## ZrO2-SiO2 glass (molar ratio 83:17)
r2SCAN+rVV10 results
remark: a learned potential made the glass
harmonic cV at 100 K: 0.185 J/g·K
harmonic cV at 150 K: 0.292 J/g·K
harmonic cV at 200 K: 0.376 J/g·K
harmonic cV at 250 K: 0.438 J/g·K
harmonic cV at 300 K: 0.485 J/g·K
harmonic cV at 400 K: 0.546 J/g·K

## B33H6Si61 glass (2.066 g/cc)
r2SCAN+rVV10 results
remark: a learned potential made the glass; this method failed its lab check; its conductivities tend to be low
600 K thermal conductivity by the Allen-Feldman (AF) method: 0.675 W/m·K

## B51H28N21 glass (2.017 g/cc)
r2SCAN+rVV10 results
remark: a learned potential made the glass
harmonic cV at 500 K: 1.72 J/g·K
harmonic cV at 600 K: 1.93 J/g·K

## amorphous La76Sc24 oxide
r2SCAN+rVV10 results
remark: a learned potential made the glass
average La Born effective charge Z*: 4.09 e
average O Born effective charge Z*: -2.64 e
average Sc Born effective charge Z*: 3.58 e